Calculated properties

With LDA, we obtain for Au1 Co1 S2 in R-3m, rhombohedral an elastic stiffness constant C33 of 374.2 GPa, an elastic stiffness constant C44 of 18.83 GPa, a Poisson's ratio from the Hill-averaged bulk and shear moduli of 0.372, a polycrystalline longitudinal sound velocity of 4.738 km s⁻¹, a shear sound speed (polycrystalline) of 2.141 km s⁻¹ and a Debye temperature from elastic constants of 286.5 K.
With CAM-B3LYP, we obtain for Ag1 Cs1 O1 in I4/mmm, tetragonal (at the lattice parameters of CsAuO) an elastic stiffness constant C33 of 38.24 GPa, an elastic stiffness constant C44 of 5.66 GPa, a Poisson's ratio from the Hill-averaged bulk and shear moduli of 0.339, a polycrystalline longitudinal sound velocity of 2.653 km s⁻¹, a shear sound speed (polycrystalline) of 1.309 km s⁻¹ and a Debye temperature from elastic constants of 143.8 K.
With HSE06, we obtain for Fe1 Si1 Zr1 in P4/nmm, tetragonal an elastic stiffness constant C33 of 243.7 GPa, an elastic stiffness constant C44 of 73.65 GPa, a Poisson's ratio from the Hill-averaged bulk and shear moduli of 0.231, a polycrystalline longitudinal sound velocity of 6.655 km s⁻¹, a shear sound speed (polycrystalline) of 3.934 km s⁻¹ and a Debye temperature from elastic constants of 523.7 K.
Calculations on VRe7 in P4/mmm (on the lattice of VW7) with HSE06 yield an elastic stiffness constant C33 of 408.7 GPa, an elastic stiffness constant C44 of 164.6 GPa, a Poisson's ratio from the Hill-averaged bulk and shear moduli of 0.285, a polycrystalline longitudinal sound velocity of 5.023 km s⁻¹, a shear sound speed (polycrystalline) of 2.756 km s⁻¹ and a Debye temperature from elastic constants of 367.0 K.
Calculations on Ba1 Se1 in P63/mmc, hexagonal with PBEsol yield an elastic stiffness constant C33 of 88.55 GPa, an elastic stiffness constant C44 of 24.23 GPa, a Poisson's ratio from the Hill-averaged bulk and shear moduli of 0.278, a polycrystalline longitudinal sound velocity of 3.575 km s⁻¹, a shear sound speed (polycrystalline) of 1.982 km s⁻¹ and a Debye temperature from elastic constants of 201.3 K.
With PBEsol, we obtain for La1 N1 Sc2 Zn1 in P4/mmm, tetragonal an elastic stiffness constant C33 of 193.8 GPa, an elastic stiffness constant C44 of 43.16 GPa, a Poisson's ratio from the Hill-averaged bulk and shear moduli of 0.260, a polycrystalline longitudinal sound velocity of 5.499 km s⁻¹, a shear sound speed (polycrystalline) of 3.132 km s⁻¹ and a Debye temperature from elastic constants of 385.3 K.
Calculations on Cd1 Cr1 Rh2 in P4/mmm, tetragonal with HSE06 (remark: doubtful: a missing or small moment may come from starting with too little spin, or none) yield an elastic stiffness constant C33 of 286.4 GPa and an elastic stiffness constant C44 of 101.5 GPa.
With PBEsol, we obtain for C3 Sc1 Tl3 in P63/mmc, hexagonal an elastic stiffness constant C33 of 105.7 GPa, an elastic stiffness constant C44 of 40.23 GPa, a Poisson's ratio from the Hill-averaged bulk and shear moduli of 0.298, a polycrystalline longitudinal sound velocity of 3.903 km s⁻¹, a shear sound speed (polycrystalline) of 2.093 km s⁻¹ and a Debye temperature from elastic constants of 272.6 K.
Measurements on BaSnO3 (Pm-3m) find a Poisson's ratio of 0.22 (ceramic, 298 K, 95% dense, derived from measured E and G) and a longitudinal speed of sound of 6373 m/s (ceramic, 95% dense, ultrasonic pulse-echo). Measurements on BaSnO3 (cubic, Pm-3m) find a transverse speed of sound of 3814 m/s (ceramic, ultrasonic pulse-echo) and a Debye temperature of 497 K (single crystal, calorimetric, undoped, flux-grown, specific heat). With PBEsol, we obtain for BaSnO3 in R-3m an elastic stiffness constant C33 of 223.6 GPa, an elastic stiffness constant C44 of 15.55 GPa, a Poisson's ratio from the Hill-averaged bulk and shear moduli of 0.347, a polycrystalline longitudinal sound velocity of 4.703 km s⁻¹, a shear sound speed (polycrystalline) of 2.276 km s⁻¹ and a Debye temperature from elastic constants of 307.1 K.
Calculations on PbGeSi4N8 in I-4 with PBEsol yield an elastic stiffness constant C33 of 267.6 GPa, an elastic stiffness constant C44 of 139.0 GPa, a Poisson's ratio from the Hill-averaged bulk and shear moduli of 0.297, a polycrystalline longitudinal sound velocity of 7.993 km s⁻¹, a shear sound speed (polycrystalline) of 4.295 km s⁻¹ and a Debye temperature from elastic constants of 641.5 K.
Calculations on Hg3 Ir2 Sc3 in P-62m, hexagonal (at the lattice parameters of Sc3Ir2Ag3) with PBEsol yield an elastic stiffness constant C33 of 164.8 GPa, an elastic stiffness constant C44 of 58.19 GPa, a Poisson's ratio from the Hill-averaged bulk and shear moduli of 0.348, a polycrystalline longitudinal sound velocity of 4.088 km s⁻¹, a shear sound speed (polycrystalline) of 1.972 km s⁻¹ and a Debye temperature from elastic constants of 252.5 K.
With LDA, we obtain for Ag1 Bi1 Cu1 in I4/mmm, tetragonal an elastic stiffness constant C33 of 134.3 GPa, an elastic stiffness constant C44 of 18.84 GPa, a Poisson's ratio from the Hill-averaged bulk and shear moduli of 0.380, a polycrystalline longitudinal sound velocity of 3.334 km s⁻¹, a shear sound speed (polycrystalline) of 1.465 km s⁻¹ and a Debye temperature from elastic constants of 184.0 K.
With PBEsol, we obtain for CuCo2Ni in I-4m2 an elastic stiffness constant C33 of 291.4 GPa, an elastic stiffness constant C44 of 140.8 GPa, a Poisson's ratio from the Hill-averaged bulk and shear moduli of 0.313, a polycrystalline longitudinal sound velocity of 6.024 km s⁻¹, a shear sound speed (polycrystalline) of 3.144 km s⁻¹ and a Debye temperature from elastic constants of 476.4 K.
Calculations on Cd1 F6 Pt1 in P-31c, trigonal with PBEsol yield an elastic stiffness constant C33 of 62.32 GPa, an elastic stiffness constant C44 of 26.98 GPa, a Poisson's ratio from the Hill-averaged bulk and shear moduli of 0.289, a polycrystalline longitudinal sound velocity of 2.865 km s⁻¹, a shear sound speed (polycrystalline) of 1.559 km s⁻¹ and a Debye temperature from elastic constants of 215.6 K.
With PBEsol, we obtain for Sr6SnSiO2 in P4/mmm (on the lattice of Ca6SnSiO2) an elastic stiffness constant C33 of 220.3 GPa, an elastic stiffness constant C44 of 52.37 GPa, a Poisson's ratio from the Hill-averaged bulk and shear moduli of 0.266, a polycrystalline longitudinal sound velocity of 5.938 km s⁻¹, a shear sound speed (polycrystalline) of 3.355 km s⁻¹ and a Debye temperature from elastic constants of 402.3 K.
Calculations on Cd1 Co1 Se2 in P-4m2, tetragonal with LDA (remark: not the ground state) yield an elastic stiffness constant C33 of 27.14 GPa, an elastic stiffness constant C44 of 11.84 GPa and a Poisson's ratio from the Hill-averaged bulk and shear moduli of 0.286.
Calculations on In1 N1 Sc2 Y1 in P4/mmm, tetragonal with PBEsol yield an elastic stiffness constant C33 of 228.9 GPa, an elastic stiffness constant C44 of 71.32 GPa, a Poisson's ratio from the Hill-averaged bulk and shear moduli of 0.200, a polycrystalline longitudinal sound velocity of 6.246 km s⁻¹, a shear sound speed (polycrystalline) of 3.823 km s⁻¹ and a Debye temperature from elastic constants of 473.1 K.
Calculations on Co3 Re1 in P63/mmc, hexagonal (at the lattice parameters of ReIr3) with PBEsol yield an elastic stiffness constant C33 of 206.3 GPa, an elastic stiffness constant C44 of 61.34 GPa, a highest spin magnetic moment among all atomic sites of 0.828 μB, a Poisson's ratio from the Hill-averaged bulk and shear moduli of -0.044, a polycrystalline longitudinal sound velocity of 3.316 km s⁻¹ and a shear sound speed (polycrystalline) of 2.394 km s⁻¹.
Calculations on Mo3Au2 in I4/mmm with r²SCAN yield an elastic stiffness constant C33 of 295.4 GPa, an elastic stiffness constant C44 of 96.24 GPa and a Poisson's ratio from the Hill-averaged bulk and shear moduli of 0.342.
Calculations on F6 Pb1 Pd1 in R-3m, rhombohedral with N12 yield an elastic stiffness constant C33 of 136.1 GPa, an elastic stiffness constant C44 of 22.57 GPa, a Poisson's ratio from the Hill-averaged bulk and shear moduli of 0.400, a polycrystalline longitudinal sound velocity of 3.396 km s⁻¹, a shear sound speed (polycrystalline) of 1.385 km s⁻¹ and a Debye temperature from elastic constants of 196.8 K.
Calculations on O5 Sr2 Ti2 in P4/mmm, tetragonal with HSE12s yield an elastic stiffness constant C33 of 173.2 GPa, an elastic stiffness constant C44 of 41.45 GPa, a Poisson's ratio from the Hill-averaged bulk and shear moduli of 0.293, a polycrystalline longitudinal sound velocity of 7.035 km s⁻¹, a shear sound speed (polycrystalline) of 3.807 km s⁻¹ and a Debye temperature from elastic constants of 541.0 K.
Calculations on LaIr2Ga2 in P4/nmm with PBEsol yield an elastic stiffness constant C33 of 209.7 GPa, an elastic stiffness constant C44 of 37.15 GPa, a Poisson's ratio from the Hill-averaged bulk and shear moduli of 0.374, a polycrystalline longitudinal sound velocity of 4.123 km s⁻¹, a shear sound speed (polycrystalline) of 1.851 km s⁻¹ and a Debye temperature from elastic constants of 234.8 K.
Calculations on H4 Mg1 Na2 in I4/mmm, tetragonal with AM05 yield an elastic stiffness constant C33 of 58.01 GPa, an elastic stiffness constant C44 of 25.32 GPa, a Poisson's ratio from the Hill-averaged bulk and shear moduli of 0.192, a polycrystalline longitudinal sound velocity of 6.688 km s⁻¹, a shear sound speed (polycrystalline) of 4.129 km s⁻¹ and a Debye temperature from elastic constants of 580.7 K.
With PBEsol, we obtain for Cs5 Cu1 O2 Te1 in P4/mmm, tetragonal an elastic stiffness constant C33 of 37.99 GPa, an elastic stiffness constant C44 of 4.56 GPa, a Poisson's ratio from the Hill-averaged bulk and shear moduli of 0.340, a polycrystalline longitudinal sound velocity of 2.582 km s⁻¹, a shear sound speed (polycrystalline) of 1.272 km s⁻¹ and a Debye temperature from elastic constants of 128.2 K.
Calculations on Al2 O6 Sn1 Sr1 in P-3m1, trigonal with r2SCAN+D3(BJ) yield an elastic stiffness constant C33 of 312.0 GPa, an elastic stiffness constant C44 of 101.8 GPa and a Poisson's ratio from the Hill-averaged bulk and shear moduli of 0.337.
With rev-vdW-DF2, we obtain for H2 O6 P2 Zr1 in P-3m1, trigonal an elastic stiffness constant C33 of 20.01 GPa, an elastic stiffness constant C44 of 12.17 GPa and a Poisson's ratio from the Hill-averaged bulk and shear moduli of 0.239.
Calculations on Nb1 Ni12 Sb2 Zr1 in I4/mmm, tetragonal with PBEsol yield an elastic stiffness constant C33 of 291.9 GPa, an elastic stiffness constant C44 of 105.3 GPa, a Poisson's ratio from the Hill-averaged bulk and shear moduli of 0.316, a polycrystalline longitudinal sound velocity of 5.717 km s⁻¹, a shear sound speed (polycrystalline) of 2.963 km s⁻¹ and a Debye temperature from elastic constants of 427.1 K.
With PBEsol, we obtain for CaPd3Si2 in P6/mmm an elastic stiffness constant C33 of 274.9 GPa, an elastic stiffness constant C44 of 62.90 GPa, a Poisson's ratio from the Hill-averaged bulk and shear moduli of 0.317, a polycrystalline longitudinal sound velocity of 5.511 km s⁻¹, a shear sound speed (polycrystalline) of 2.856 km s⁻¹ and a Debye temperature from elastic constants of 372.1 K.
Calculations on C2 In1 Sc4 Sn1 in P-6m2, hexagonal with r²SCAN yield an elastic stiffness constant C33 of 198.2 GPa, an elastic stiffness constant C44 of 56.73 GPa, a Poisson's ratio from the Hill-averaged bulk and shear moduli of 0.227, a polycrystalline longitudinal sound velocity of 6.046 km s⁻¹, a shear sound speed (polycrystalline) of 3.596 km s⁻¹ and a Debye temperature from elastic constants of 449.1 K.
Calculations on LaClAt2 in R3m with rev-vdW-DF2 yield an elastic stiffness constant C33 of 18.67 GPa, an elastic stiffness constant C44 of 6.46 GPa and a Poisson's ratio from the Hill-averaged bulk and shear moduli of 0.326.
With r²SCAN, we obtain for Cd2 Hg1 S3 in P3m1, trigonal an elastic stiffness constant C33 of 92.16 GPa, an elastic stiffness constant C44 of 13.95 GPa, a Poisson's ratio from the Hill-averaged bulk and shear moduli of 0.376, a polycrystalline longitudinal sound velocity of 3.807 km s⁻¹, a shear sound speed (polycrystalline) of 1.697 km s⁻¹ and a Debye temperature from elastic constants of 193.2 K.
Calculations on Ga1 Pt2 Sc1 in P4/mmm, tetragonal with r²SCAN yield an elastic stiffness constant C33 of 337.8 GPa, an elastic stiffness constant C44 of 44.50 GPa, a Poisson's ratio from the Hill-averaged bulk and shear moduli of 0.361, a polycrystalline longitudinal sound velocity of 4.265 km s⁻¹, a shear sound speed (polycrystalline) of 1.990 km s⁻¹ and a Debye temperature from elastic constants of 263.1 K.